Simulation summary

[DFT (r2SCAN)] CdN2Ti (Pna2_1): gravimetric O2 uptake in the first step = 17.0 %
[DFT (r2SCAN)] MgNb2Si (Pbcm): formation energy per atom = -0.41 eV atom⁻¹
[r2SCAN+rVV10] Ac2O2Se (Pnma): K0 = 89 GPa
[r2SCAN+rVV10] As4FeOY4 (P2_1/m): formation energy per atom = -1.83 eV atom⁻¹